Calculated properties

ordered Mg0.75Cd0.25O (#215) was studied in r²SCAN (remark: doubtful: it includes the strain energy of another functional's geometry), where its energy of mixing from CdO and MgO in the F-43m structure equals 9.136 meV/atom. ordered Mg0.5Cd0.5O (#115) was studied in PBE0 (remark: doubtful: it includes the strain energy of another functional's geometry), where its energy of mixing from CdO and MgO in the F-43m structure equals 6.706 meV/atom. Within HSE03, ordered Mg0.25Cd0.75O (#215) (remark: doubtful: it includes the strain energy of another functional's geometry) is found to have an energy of mixing from CdO and MgO in the F-43m structure of 4.669 meV/atom.